{"formula": "La10Sb3Te3", "sg": "P-62m", "xc": "r2SCAN+rVV10", "resistivity–mean free path product along the worst axis [×10⁻¹⁶ Ω m²]": 40.5}
{"formula": "LaPd2Si", "sg": "Cmcm", "xc": "r2SCAN", "shortest Pd–Si bond length [Å]": 2.49, "shortest La–Si bond length [Å]": 3.07}
{"formula": "K2PtRh2O6", "sg": "C2/m", "xc": "r2SCAN", "cohesive energy including spin-orbit coupling [eV per atom]": 4.31}
{"formula": "Fe3Te2Se", "sg": "Cmm2", "xc": "r2SCAN+rVV10", "conduction-band effective mass [m_0]": 3.90}
{"formula": "Zn2FeV3O8", "sg": "R-3m", "xc": "r2SCAN+U", "onset of opposite-spin states below the top of the valence band [eV]": 1.34, "energy of the other spin channel's band edge above the conduction band minimum [eV]": 0.91}
{"formula": "Cs2K4Be2O5", "sg": "C2/m", "xc": "r2SCAN", "Cs 5p electron count per atom (filled states)": 5.9, "VBM-referenced center of mass of the occupied Cs 5p partial DOS [eV]": -8.33, "K 3p electron count per atom (filled states)": 6.0, "VBM-referenced center of mass of the occupied K 3p partial DOS [eV]": -13.05, "O 2p electron count per atom (filled states)": 5.2, "VBM-referenced center of mass of the occupied O 2p partial DOS [eV]": -1.14}
{"formula": "NbVO4", "sg": "P2/c", "xc": "r2SCAN+U", "Nb 4d electron count per atom (filled states)": 2.5, "VBM-referenced center of mass of the occupied Nb 4d partial DOS [eV]": -5.34, "V 3d electron count per atom (filled states)": 3.1, "VBM-referenced center of mass of the occupied V 3d partial DOS [eV]": -2.19, "O 2p electron count per atom (filled states)": 4.9, "VBM-referenced center of mass of the occupied O 2p partial DOS [eV]": -4.10}
{"formula": "CsRb4I5", "sg": "R-3m", "xc": "r2SCAN+rVV10", "shortest Rb–I bond length [Å]": 3.66, "shortest Cs–I bond length [Å]": 3.81}